{"formula": "OSeZn2", "sg": "I-42d", "xc": "DFT-HSE06", "volume [Å³ per atom]": 16.6}
{"formula": "CdHgSeTe", "sg": "R3m", "xc": "r2SCAN+rVV10", "formation energy [eV per atom]": -0.40}
{"formula": "O8SnZr3", "sg": "P2", "case": "temperature: 300, grain: 20", "xc": "DFT-r2SCAN", "lattice thermal conductivity in its best direction at 300 K by the Boltzmann equation in r2SCAN [W/(m K)]": 9.22, "mean lattice thermal conductivity with one isotope of each element at 300 K by the Boltzmann equation in r2SCAN [W/(m K)]": 7.68, "share of the heat-carrying phonons' scattering that is by four-phonon collisions at 300 K by the Boltzmann equation in r2SCAN [%]": 2.8, "free path beyond which half of the heat is carried at 300 K by the Boltzmann equation in r2SCAN [nm]": 26.8, "lattice thermal conductivity along a at 300 K by the Boltzmann equation in r2SCAN [W/(m K)]": 9.14, "lattice thermal conductivity along b at 300 K by the Boltzmann equation in r2SCAN [W/(m K)]": 5.58}
{"formula": "BNi2", "sg": "Pnma", "experiment": "BNi2 (I4/mcm): density 7.9 g/cm³ (298 K)", "xc": "DFT-r2SCAN", "density [g/cm³]": 8.19, "energy above competing phases [meV/atom]": 27, "cohesive energy [eV/atom]": 5.43, "states at Fermi level [per eV per atom]": 0.56}
{"formula": "O7SbY3", "sg": "Cmcm", "xc": "DFT-r2SCAN", "formation energy [eV per atom]": -3.25}
{"formula": "Al2Cu2STe3", "sg": "C2", "xc": "r2SCAN's bands fitted to HSE06's (with spin-orbit coupling)", "band gap of the bands used, in HSE06 with spin-orbit coupling [eV]": 2.00}
{"formula": "Ag2HgSnTe2Se2", "sg": "C2", "case": "(130) surface", "xc": "r2SCAN+rVV10", "surface energy [J/m²]": 0.39}
{"formula": "Ba2O4Sc", "sg": "I4/mmm", "xc": "DFT-r2SCAN", "formation energy [eV per atom]": -3.00}
{"formula": "BTa2", "sg": "I4/mcm", "case": "(101)-oriented surface", "xc": "DFT-r2SCAN", "surface energy [J/m²]": 3.36}
{"formula": "AlGeTe", "sg": "R-3m", "xc": "DFT-HSE06", "complexity factor of the electrons in HSE06": 1.4, "electron mass in HSE06, in the lightest direction [mₑ]": 0.08, "electron mass in HSE06, in the heaviest direction [mₑ]": 0.52, "least vertical distance from the electrons' band to the next, near its edge, in HSE06 [eV]": 0.46, "assured complexity factor of the electrons in HSE06": 1.4, "assured density-of-states mass of the electrons in HSE06 [mₑ]": 0.13}
{"formula": "geversite (PtSb2)", "xc": "DFT-r2SCAN", "shear modulus [GPa]": 69, "Young's modulus [GPa]": 174}
{"formula": "Mg2InTaO6", "sg": "R3", "xc": "DFT-HSE06", "calculated least direct gap [eV]": 5.64, "calculated band gap with spin-orbit coupling [eV]": 5.49}